Calculated properties

According to r²SCAN, AlN, layered hexagonal, buckling suppressed by constraint, Er dopant on 25% of cation sites (relaxed lattice parameters and positions (zero stress), one Al36Er12N48 SQS, no configurational averaging) (remark: not checked against measurements) has a unit-cell dimension a of 3.450 Å and a c-axis lattice parameter of 4.456 Å.
According to HSE, the point defect N_{i} in OZn (charge +2, spin 1/2, about Cs symmetry, nucleus: N with 2 O at 1.33 to 1.36 Å and 1 Zn at 1.97 Å, part of the defect and with the most spin) (remark: this charge is never the stable one) has an a_iso(¹⁴N) of 44.9 MHz, a ¹⁴N anisotropic hyperfine constant b (A∥ = a + 2b) of 41.1 MHz, a ¹⁴N nuclear quadrupole coupling constant of 5.07 MHz, an EFG asymmetry parameter η of 0.41, a local spin population from Voronoi analysis of 0.660 electrons and a s contribution to the site's PAW-sphere spin magnetisation of 0.024 electrons.
At the harmonic transition-state theory on RPBE//rev-vdW-DF2 level, the decomposition of adsorbed cyclo[CH(O)CH2CH2CHCHCH2CH2CH] to adsorbed 1,5-cyclooctadiene and adsorbed O on Rh(111) (cod: 1,5-cyclooctadiene) shows a decadic logarithm of the forward rate coefficient in s⁻¹ at 200 °C of 4.4, a decadic logarithm of the forward rate coefficient in s⁻¹ at 300 °C of 5.9, a decadic logarithm of the forward rate coefficient in s⁻¹ at 400 °C of 7.0 and a log10 of the reverse rate constant in s⁻¹ at 300 °C, per site at unit coverages of 0.2.
According to DFT-LDA, rock-salt MgO with 4 Ba for Mg in 16 formula units (one quasi-random cell, stress-free, space group P1, pseudocubic axes a ≤ b ≤ c) (remark: not checked against measurements; the rock-salt cell is probably only metastable; the rock-salt cell is partly reconstructed; includes local shifts around the defects) has an avg. Mg polar shift ∥ a of 0.019 Å, an average Mg polar off-centering along b of 0.166 Å, a polar displacement parallel to c averaged over magnesium sites of 0.106 Å and an ionic polarization calculated from formal charges of 24.2 μC/cm².
According to r2SCAN+rVV10, AlMe2(OiPr) adsorbed on bare C54-TiSi2(001) (non-dissociative adsorption, θ = 0.64 nm⁻²) (remark: the thin slab distorts; the surface is metastable, as it has a lower form; a bond of the surface opens) has a total Bader charge summed over the adsorbate atoms, net of nuclear charge of -0.10 e and a ΔWF on adsorption of -0.36 eV.
According to ωB97M-V//ωB97X-D3(BJ), the gas-phase dissociative ionization e⁻ + ReO3(OH) → ReO3⁺ + OH + 2 e⁻ (remark: not checked against measurements) has a thermochemical threshold at 0 K of 15.25 eV.
According to GGA-PBEsol, a 2-atom Mo cluster on α-cristobalite SiO2(101) with 4.9 NH2 per nm² (unreacted with the surface) (remark: the same calculation in r2SCAN+rVV10 missed its lab check; may include a change of the surface itself; the surface is metastable, as it has a lower form) has an energy of the heaped or upright form less the flat-lying form of 0.03 eV.
According to B2GP-PLYP-D3(BJ)//ωB97X-D3(BJ), the gas-phase dissociation AuCl(PMe3) → AuCl + PMe3 (remark: not checked against measurements) has a bond dissociation energy at 0 K of 3.30 eV.
According to rev-vdW-DF2//r2SCAN+rVV10, N2O adsorbed on silicon (100)-(2×1) with one NH2 and one H on every dimer, the NH2 groups lined up on the same side of the row (coverage 0.85 per nm², reacted: split into N2 (unbound) and O (on Si), 1 N-O bond opened) (remark: not checked against measurements; other products may be lower) has a reactive chemisorption energy, gas-phase reference (negative = exothermic) of -4.59 eV.
At the PBEsol + non-self-consistent spin-orbit coupling on rescaled r2SCAN geometries level, a freestanding 1.36-nm-thick (110)-oriented thin film of MoSi2 (I4/mmm) (at 300 K, for charge transport in the [1-1-1] direction in a slab of 6 atomic planes) (remark: not checked against measurements) shows a ballistic conductance per unit width for a Fermi level shift of -0.2 eV of 6.08 G₀/nm, a ballistic conductance per unit width for a Fermi level shift of -0.1 eV of 5.23 G₀/nm, a ballistic conductance per unit width for a Fermi level shift of +0.1 eV of 6.26 G₀/nm and a ballistic conductance per unit width for a Fermi level shift of +0.2 eV of 6.42 G₀/nm.
At the RPBE//rev-vdW-DF2 level, the reaction cyclo[CH(SiH)CHCHCHCH]* → cyclo[CH(Si)CHCHCHCH]* + H* on Si-terminated NiSi2(111) shows an intrinsic activation energy of the surface step, from the adsorbed reactant of 0.72 eV.
According to LAK + Boltzmann transport with a constant mean free path, Pt2Sn3 (P63/mmc) (at the r2SCAN equilibrium geometry) (remark: the same calculation in r2SCAN missed its lab check; so anisotropic that a polycrystal's value can lie far from the mean) has an apparent carrier concentration from the magnitude of the mean Hall coefficient at 295 K of 6.60 ×10²² cm⁻³ and a carrier Hall mobility normalised to a mean free path of 1 nm at 295 K of 0.616 cm² V⁻¹ s⁻¹.
At the r²SCAN level, an In atom (bonded to 6 O at 2.03 to 2.49 Å) in non-crystalline In–Ga–Zn oxide with [In]:[Ga]:[Zn] = 1:3:6 (defect-free, melt-quenched sample 4) (remark: such values missed their lab check, which had only other elements; a learned potential made the glass; the sign means little, as η is near 1) shows a C_Q (e²qQ/h) of ¹¹⁵In of 356 MHz and an EFG asymmetry parameter η of 0.99.
According to r2SCAN+rVV10, the reaction H2O(g) → OH* + H* (dissociative adsorption) at the two atoms of one dimer (bare As and bare As) on bare c(4×4)β-reconstructed GaAs(001) surface (middle dimer of the dimer group, 1.28 nm² slab cell) has a TS distance between the O and As atoms that become bonded of 2.19 Å, a TS distance between the H and As atoms that become bonded of 1.59 Å, a d(O–H) at the TS (bond cleaved) of 1.63 Å and a lower-bound estimate of the transition structure's imaginary frequency of 944 1/cm.
According to HSE06 on r2SCAN geometries, an O atom (bonded to 2 In and 1 Ga; 3.23 Å from the defect) at an O vacancy holding two H (charge +2; as one H on metal and a hydroxyl; the missing O was bonded to 2 In and 1 Zn; nearest metals In at 2.0 Å, In at 2.3 Å, Zn at 2.7 Å, Ga at 3.4 Å and Ga at 3.6 Å) in amorphous InGaZnO4 (a-InGaZnO4) (remark: such values missed their lab check; a learned potential made the glass; the structure isn't a minimum in HSE06) has a ¹⁷O quadrupolar coupling constant C_Q of 3.92 MHz.
At the LAK on r2SCAN geometries level, SiGe (space group F-43m) doped with 8.7×10²⁰ cm⁻³ In occupying 3.7% of the Si sublattice (neutral dopants arranged periodically in an ordered alloy, fixed undoped r2SCAN cell, without spin-orbit interaction) (remark: not checked against measurements) shows a p/N_A of 1.